Calculated properties

Crystal; Symmetry; Case; Theory; Result; observed
ScInSe3; Fddd; -; HSE06; magnetization M 0.0 μB per atom; -
Sr4TaO6; I4/mcm; -; r²SCAN; "shear modulus 63 GPa; Young's modulus of elasticity 157 GPa"; -
NaY2MgIrH12; R3m; -; r²SCANh; E_f -0.4 eV per atom; -
Ho3Zr2Al4; P6_3/mcm; -; r²SCAN; "width of the photon-energy range with indefinite permittivity 0.00 eV; CIELAB chroma C*_ab 8; CIELAB L* 77; a* (+ red, − green) 3; b* color value (+ yellow, − blue) 7; smallest eigenvalue of the plasma frequency tensor 1.62 eV"; -
CaDy14ZrSe6S18; C2; -; r²SCAN; "density 5.38 g/cm3; E_compound − E_competing phases 46 meV per atom"; -
Ti2NbO; P2_1; -; r²SCAN+rVV10; E_f -1.5 eV per atom; -
zinc blende silver monoiodide; -; -; r²SCAN; "shear modulus 5 GPa; Young's modulus of elasticity 14 GPa"; AgI (β, P63mc): shear modulus = 4.4 GPa, Young's modulus = 12 GPa
CuAu-ordered GaAlAs2; P-4m2; (112) surface; r²SCAN+rVV10; specific surface energy 0.9 J/m^2; -